r2SCAN meta-GGA run on Nd2 O6 W1 (P212121, No. 19), evaluated at temperature T = 300 K finished: lattice thermal conductivity κL in the a direction = 2.9 W/mK, κ_lat (b axis) = 3.0 W/mK, lattice thermal conductivity κl in the c direction = 3.0 W/mK
r2SCAN meta-GGA run on GaNbO4 (P2/c), at 300 K finished: lattice thermal conductivity κL in the a direction = 8.2 W/mK, κ_lat (b axis) = 5.2 W/mK, lattice thermal conductivity κl in the c direction = 9.3 W/mK